First-principles data

At the PBEsol level, Au2InGaSeTe3 (P1) (at 6 GPa) (remark: without LO-TO splitting) shows a highest-frequency Γ mode without LO–TO splitting of 253 1/cm.
At the r2SCAN level, Al$_{2}$GaZnMg (No. 107) shows a room-temperature resistivity of 9.2 uOhm cm.
According to PBEsol, Cd$_{2}$GeSiP$_{4}$ (No. 82) has an electron effective mass of 0.24 mₑ.
According to r2SCAN, Mg$_{2}$GeSiP$_{4}$ (No. 82) (remark: without LO-TO splitting) has a highest-frequency Γ mode without LO–TO splitting of 470 1/cm.
At the HSE06 level, CuBOSe (No. 9) (at 6 GPa) shows a calculated smallest direct gap of 2.610 eV.
At the PET-MAD-S 1.6 (machine-learned potential) level, La$_{2}$CaGeN (No. 123) shows a stiffness matrix element C44 of 47.10 GPa, a Poisson's ratio (Voigt–Reuss–Hill average) of 0.256, a polycrystalline longitudinal sound velocity of 4.865 km/s, a transverse sound velocity v$_{t}$ of the polycrystalline aggregate of 2.787 km/s and a Debye characteristic temperature from elastic data of 319.2 K.
At the PBEsol level, InTl$_{2}$YCl$_{6}$ (No. 146) shows a stiffness matrix element C13 of 15.01 GPa, a stiffness matrix element C33 of 14.25 GPa, a stiffness matrix element C44 of 6.04 GPa, a Poisson's ratio (Voigt–Reuss–Hill average) of 0.396, a polycrystalline longitudinal sound velocity of 2.291 km/s and a transverse sound velocity v$_{t}$ of the polycrystalline aggregate of 0.952 km/s.
At the AFQMC level, Al$_{2}$SiSe (No. 122) shows an atomisation energy per atom of 4.013 eV/atom.